InGaZnO4 (P2/m), Se on O's site, with its cations ordered, on the O site with 1 Ga + 3 In neighbours at a mean 2.15 Å, net spin 0 μB at charge +4 and 1 μB at charge +3 by HISS (remark: it has rearranged away from the named sites; one charge is never the lowest (negative U); an unsure charge correction; this method missed its lab check) → transition level above valence band (+4/+3) 2.34 eV, transition level below conduction band (+4/+3) 1.70 eV
perovskite phase of SrHfO3, (110) film at -2% biaxial strain, space group Pnma, pseudocubic axes a ≤ b by DFT (PBEsol) (remark: the same calculation in PBEsol on the r2SCAN+rVV10 structure missed its lab check) → optical permittivity along a 4.46, optical permittivity along b 4.46, optical permittivity along c 4.41